According to r²SCAN, cubic ordered Hf₀.₅Zr₀.₅Ru (Fm3̄m) has an interband imaginary permittivity ε″ at 0.5 eV of 22, an interband imaginary permittivity ε″ at 0.75 eV of 38, an interband imaginary permittivity ε″ at 1 eV of 26, an interband imaginary permittivity ε″ at 1.25 eV of 24, an interband imaginary permittivity ε″ at 1.5 eV of 22 and an interband imaginary permittivity ε″ at 2 eV of 23.
At the r²SCAN level, monoclinic Sc₄PSeS₂ (P2/m) (remark: metallic, and in good metals electrons carry most of the heat) shows a B/G of 1.59, a compressional wave velocity of 6.75 km/s, a shear wave velocity of 3.95 km/s, an average elastic wave velocity vm of 4.38 km/s, a θD of 491 K and a minimal lattice thermal conductivity (k_min) of 1.2 W/(m K).
According to r²SCAN, Rb2GeCl2F4 (C2/m) has a distance to the convex hull of 54 meV atom⁻¹, a cohesive energy Ec of 3.77 eV atom⁻¹ and a mass density of 3.49 g cm⁻³.
At the r²SCAN level, cubic Mn₅AuS₈ (F4̄3m) shows a bulk modulus B of 77 GPa.
According to r²SCAN, Sm6Co2In (Immm) has a maximum atomic-sphere spin moment excluding 4f moments of 1.12 μ_B.
At the r²SCAN level, CaPd2AsP (I4mm) shows a CIELAB lightness L* of 75, a CIELAB a* of -1, a b* (CIELAB color) of 8 and a C* of 8.
According to r²SCAN, tetragonal ThFe₂Si₂ (I4/mmm) has a CIELAB lightness L* of 75, a CIELAB a* of 1, a b* (CIELAB color) of 3 and a C* of 3.
According to r2SCAN+rVV10, monoclinic Pb₅SnSe₆ (C2/m) has a mean atoms-in-molecules (AIM) charge on Pb of 0.94 e, a mean atoms-in-molecules (AIM) charge on Sn of 0.95 e and a mean atoms-in-molecules (AIM) charge on Se of -0.94 e.
At the r2SCAN+rVV10 level, tetragonal Ba₂Ag₄SnBi₃ (P4̄m2) shows a formation energy from the elements of -0.46 eV atom⁻¹.
At the r²SCAN level, tetragonal TiGaAl (I4₁/amd) shows an unscreened Drude plasma frequency ħω_p of 3.48 eV, a lowest unscreened intraband plasma energy over electric-field directions of 2.78 eV, an energy of the lowest plasmon mode of 16.18 eV, a solar absorptance at zero transmittance of 43 %, a VLT (10 nm film) of 24 % and a width of the photon-energy range with hyperbolic dispersion of 0.00 eV.
According to r²SCAN, monoclinic La₄Ir₂S (C2/m) has a shear modulus of elasticity of 17.7 GPa, a Young's modulus (Y) of 46.8 GPa, a lateral contraction ratio ν of 0.33, a mass density of 7.51 g cm⁻³, an inverse volume compressibility of 43.2 GPa and a universal anisotropy of 0.34.
At the r2SCAN+rVV10 level, rhombohedral ordered Mg₀.₅Hg₀.₅I (R3̄m) shows an electron density-of-states effective mass of 0.97 m_0, an effective density of states at the conduction band edge at 300 K of 2.4e+19 per cm³, an energy distance from the lowest conduction band to the next of 0.67 eV, a hole effective mass mh* of 1.4 m_0, a hole DOS mass mdh of 3.8 m_0 and a VB effective density of states at 300 K of 1.9e+20 per cm³.
According to r²SCAN, jeppeite (potassium hexatitanate) (C2/m) has a distance to the convex hull of 0.0 meV atom⁻¹, a cohesive energy Ec of 6.38 eV atom⁻¹ and a mass density of 3.57 g cm⁻³. In experiments on it, the density is 3.3 g/cm³ (single crystal, 298 K).
At the r²SCAN level, cubic MgCu₄Ag (F4̄3m) shows an orbital-resolved DOS at EF for Cu 3d (eV⁻¹ per Cu atom) of 0.095 and an orbital-resolved DOS at EF for Ag 4d (eV⁻¹ per Ag atom) of 0.038.
At the r²SCAN level, orthorhombic Ca₂AgN (Cmcm) shows a stiffness matrix element C44 of 34.2 GPa, a stiffness matrix element C55 of 32.0 GPa and a stiffness matrix element C66 of 28.1 GPa.
At the r2SCAN+rVV10 shifted to the HSE06 gap level, monoclinic La₄N₂Se₃ (C2/m) shows a refractive index n (λ → ∞) of 2.57, an ε∞ of 6.62, a refractive index at 589 nm of 2.80, a static electronic birefringence of 0.057, a Δn(589 nm) of 0.107 and an E_onset (direct absorption, α = 1/μm) of 2.55 eV.
At the r²SCAN level, orthorhombic SrAg₁₀Zn₂ (Fmmm) shows an unscreened Drude plasma frequency ħω_p of 5.69 eV, a lowest unscreened intraband plasma energy over electric-field directions of 5.44 eV, an energy of the lowest plasmon mode of 7.50 eV, a quasi-static Q_LSPR (−ε1/ε2) at 633 nm of 2.5, a solar absorptance at zero transmittance of 17 % and a VLT (10 nm film) of 39 %.
At the r²SCAN level, Ta2NbFe8Al (P3m1) shows a density of states at the Fermi energy of 0.67 per eV per atom.
According to r²SCAN, Fr2In2(Te4O10)(TeO3)2 (P-1) has a formation energy from the elements of -1.38 eV atom⁻¹.
According to r²SCAN, ScNiRh2 (P4/mmm) has a stiffness matrix element C11 of 252 GPa, a stiffness matrix element C12 of 128 GPa, a stiffness matrix element C13 of 161 GPa, a stiffness matrix element C33 of 240 GPa, a stiffness matrix element C44 of 109 GPa and a stiffness matrix element C66 of 117 GPa.
According to r²SCAN, rhombohedral Sr₃ScRhO₆ (R3̄c) has a me* (∥ ab) of 7.7 m_0 and an electron effective mass along the c axis of 4.2 m_0.
At the r2SCAN+rVV10 level, monoclinic C₁₃H₁₃N₃OS (P2₁) shows a S quadrupolar coupling magnitude of 35.7 MHz and a highest S NQR frequency of 19.5 MHz.
At the GW (G₀W₀@r2SCAN) level, orthorhombic BaGa₂Se₄ (Cccm) shows a calculated minimum direct energy gap of 3.46 eV, a renormalisation factor Z at the valence-band maximum of 0.78, a renormalisation factor Z at the conduction-band minimum of 0.80, a calculated band gap with SOC of 3.22 eV and a calculated minimum vertical band gap in the presence of SOC of 3.43 eV.
According to r2SCAN shifted to the HSE06 gap, triclinic Lu₅GaS₉ (P1̄) has an E_onset (direct absorption, α = 1/μm) of 3.33 eV, a calculated onset–gap separation (E_onset − E_gap) of 0.58 eV, an E_onset (direct absorption, α = 10/μm) of 3.82 eV, a direct absorption coefficient at 589 nm of 0.00 per μm and an ideal solar cell efficiency η (thickness L = 0.5 μm, direct absorption) of 2.0 %.
According to r²SCAN, rhombohedral Ba₄AgF₁₀ (R3̄m) has a depth of the other spin channel's band edge below the valence band maximum of 0.33 eV and an energy of the other spin channel's band edge above the conduction band minimum of 4.67 eV.
At the r2SCAN+rVV10 level, triclinic Li₂SrHfCl₈ (P1̄) shows a V/N of 25.8 A^3/atom.
At the r2SCAN+rVV10 level, monoclinic Rb₂LaPuTe₄ (P2/m) shows an electron density-of-states effective mass of 7.1 m_0, an effective density of states at the conduction band edge at 300 K of 4.7e+20 per cm³, an energy distance to the next-lowest conduction band with the same spin orientation of 0.10 eV, an energy offset to the CBM of the other spin channel of 0.95 eV, a hole effective mass mh* of 0.52 m_0 and a hole DOS mass mdh of 0.49 m_0.
According to r²SCAN, O3-type sodium chromium disulfide has a B/G of 1.51, a compressional wave velocity of 6.19 km/s, a shear wave velocity of 3.67 km/s, an average elastic wave velocity vm of 4.06 km/s, a θD of 463 K and a minimal lattice thermal conductivity (k_min) of 1.1 W/(m K).
At the r²SCAN level, YBi2WO8 (Cmmm) shows a mean atoms-in-molecules (AIM) charge on Y of 2.29 e, a mean atoms-in-molecules (AIM) charge on Bi of 2.14 e, a mean atoms-in-molecules (AIM) charge on W of 3.13 e and a mean atoms-in-molecules (AIM) charge on O of -1.21 e.
According to r²SCAN, orthorhombic CaPtIn₂ (Cmcm) has an interband imaginary permittivity ε″ at 3 eV of 13 and an interband imaginary permittivity ε″ at 5 eV of 4.8.
According to r2SCAN+rVV10, hexagonal aluminum monotelluride (AlTe) (P6̄m2) has a shear modulus of elasticity of 15.8 GPa, a Young's modulus (Y) of 39.1 GPa, a lateral contraction ratio ν of 0.24, a mass density of 4.10 g cm⁻³, an inverse volume compressibility of 21.5 GPa and a universal anisotropy of 2.3.
According to r²SCAN, Zr4CoRh (I422) has a shear modulus of elasticity of 26.6 GPa, a Young's modulus (Y) of 74.1 GPa, a lateral contraction ratio ν of 0.40, a mass density of 7.56 g cm⁻³, an inverse volume compressibility of 116 GPa and a universal anisotropy of 1.5.